Calculated properties

The (11-20) surface of Nb2Co3Zn2 in R-3m (10.5 Å film) was studied in r2SCAN, where its N(E) within ~0.2 eV of E$_F$ equals 0.556 states/eV per atom, its spin polarization ratio near the Fermi energy equals -1.77 % and its max. atomic spin moment m$_s$ equals 1.536 μ_B.

Within r2SCAN, CeRu2P2 in I4/mmm is found to have a N(E) within ~0.2 eV of E$_F$ of 0.824 states/eV per atom.

Within WC, a (100)-oriented tetragonal ScGeO surface in P4/nmm (thickness t = 5.5 Å) (remark: doubtful) is found to have a N(E) within ~0.2 eV of E$_F$ of 0.243 states/eV per atom.

a (110)-oriented tetragonal RhCu$_5$ surface in P4/mmm (thickness t = 11.0 Å) was studied in r2SCAN, where its N(E) within ~0.2 eV of E$_F$ equals 0.737 states/eV per atom.

a (110)-oriented cubic HfIrCoAl surface in F$\bar{4}$3m (thickness t = 6.5 Å) was studied in HISS, where its N(E) within ~0.2 eV of E$_F$ equals 0.259 states/eV per atom, its spin polarization ratio near the Fermi energy equals 9.79 % and its max. atomic spin moment m$_s$ equals 1.730 μ_B.

a (010)-oriented monoclinic Ba$_3$Zn$_4$Ge$_2$ surface in C2/m (thickness t = 8.8 Å) was studied in r2SCAN, where its N(E) within ~0.2 eV of E$_F$ equals 0.606 states/eV per atom.

Within OFR2, orthorhombic Y$_2$Rh$_2$Zn in Immm is found to have a N(E) within ~0.2 eV of E$_F$ of 0.514 states/eV per atom.

Within PBEsol, a (100)-oriented monoclinic Ag$_4$Cu$_3$ surface in C2/m (thickness t = 9.4 Å) is found to have a N(E) within ~0.2 eV of E$_F$ of 0.310 states/eV per atom.

a (001)-oriented ε-Au$_3$In surface (thickness t = 15.4 Å) was studied in PBEsol, where its N(E) within ~0.2 eV of E$_F$ equals 0.294 states/eV per atom.

Within WC, a (101)-oriented tetragonal Pd$_5$Ni surface in P4/mmm (thickness t = 10.6 Å) is found to have a N(E) within ~0.2 eV of E$_F$ of 1.912 states/eV per atom, a spin polarization ratio near the Fermi energy of -37.71 % and a max. atomic spin moment m$_s$ of 0.971 μ_B.

Within HSE06, the (10-10) surface of AuCrTe2 in R-3m (5.7 Å film) is found to have a N(E) within ~0.2 eV of E$_F$ of 0.182 states/eV per atom, a spin polarization ratio near the Fermi energy of 24.24 % and a max. atomic spin moment m$_s$ of 3.914 μ_B.

Within r²SCAN-L, a (010)-oriented orthorhombic AgIn$_5$ surface in Cmmm (thickness t = 13.1 Å) (remark: doubtful) is found to have a N(E) within ~0.2 eV of E$_F$ of 0.409 states/eV per atom.

A (001)-oriented film of ScPdIn$_2$ (~11 Å thick, indexed on the ordered crystal's axes, outermost In replaced by Al) was studied in r2SCAN, where its N(E) within ~0.2 eV of E$_F$ equals 0.627 states/eV per atom.

Within PBEsol, a (100)-oriented monoclinic TlFeSe$_2$ surface in C2/m (thickness t = 10.3 Å) (remark: not the ground state; doubtful) is found to have a N(E) within ~0.2 eV of E$_F$ of 0.694 states/eV per atom.

a (010)-oriented monoclinic Hf$_3$PTe$_3$ surface in P2$_1$/m (thickness t = 5.7 Å) was studied in MVS, where its N(E) within ~0.2 eV of E$_F$ equals 0.312 states/eV per atom.

Within HSE06, a (001)-oriented film of Ta$_3$Mo (~11 Å thick ({332} of the parent cubic lattice), outermost Ta replaced by Hf) is found to have a N(E) within ~0.2 eV of E$_F$ of 0.683 states/eV per atom.